Computed values

formula, system, method, N(E) within ~0.2 eV of E_F [states/eV per atom]
Rh, "(11-20) film, roughly 8 Å in thickness, outermost Rh sites occupied by Pd", DFT (PBE), 1.942